First-principles data

GGA-PBE run on Mn3Ir [P63/mmc], (10-10) surface, 8.8 Å film (remark: doubtful) finished: E_vac − E_F = 4.84 eV
GGA-PBE run on γ-TiCu (110) [P4/nmm], 8.8 Å thin film finished: E_vac − E_F = 4.32 eV
r²SCAN run on bcc In (001), 9.5 Å thin film finished: E_vac − E_F = 4.00 eV [expt.: In (I4/mmm): work function = 4.1 eV]
GGA-PBEsol run on TaN, (11-20) film, thickness ≈ 10 Å, Mo substituted for the outermost Ta finished: E_vac − E_F = 4.53 eV
GGA-PBEsol run on Ti3CN2 (10-10) [P-3m1], 7.8 Å thin film finished: E_vac − E_F = 3.90 eV
GGA-PBE run on ordered RuGe0.5Si0.5 (100) [P2_1], 4.8 Å thin film finished: E_vac − E_F = 4.53 eV
DFT-LDA run on SnScSbTe4, neutral antisite tin on the antimony sublattice in a sheet, 28-atom simulation cell (remark: doubtful) finished: E_vac − E_F = 4.69 eV
GGA-PBEsol run on CePt2Si2 (100) [P4/nmm], 4.2 Å thin film finished: E_vac − E_F = 4.31 eV
r²SCAN run on ordered Ta0.5Nb0.5N (11-20) [P-6m2], 7.4 Å thin film finished: E_vac − E_F = 4.38 eV
PBE+D3(BJ) run on ordered Hf0.25Zr0.25Ti0.5Se2 [P2/m], sheet, 2-layer finished: E_vac − E_F = 5.34 eV
GGA-PBE run on half-Heusler MgNiBi (110) [F-43m], 11.1 Å thin film finished: E_vac − E_F = 4.12 eV
rev-vdW-DF2 run on CuSnO2 [P4mm], sheet, number of layers: 1 (remark: doubtful) finished: E_vac − E_F = 5.33 eV
RPBE run on Ru (0001), 12.9 Å thin film finished: E_vac − E_F = 4.81 eV [expt.: work function = 5.52 eV (single crystal, (0001) face, photoemission)]
GGA-PBEsol run on TiTaGe2Si2 (110) [F222], 6.3 Å thin film finished: E_vac − E_F = 4.66 eV
DFT-LDA run on WMoVS6 [Cm], sheet, 2-layer finished: E_vac − E_F = 6.08 eV
GGA-PBE run on FeCoB2 (010) [Amm2], 4.3 Å thin film finished: E_vac − E_F = 4.68 eV